compound & symmetry & functional & result \\
\hline
GaYSi & Imma & r2SCAN & interband ε2 (0.5 eV) 57; interband ε2 (0.75 eV) 45; interband ε2 (1 eV) 42; interband ε2 (1.25 eV) 33; interband ε2 (1.5 eV) 30; interband ε2 (2 eV) 23 \\
GaNb$_4$C$_2$ & Cmcm & r2SCAN & interband ε2 (3 eV) 15; interband ε2 (5 eV) 11 \\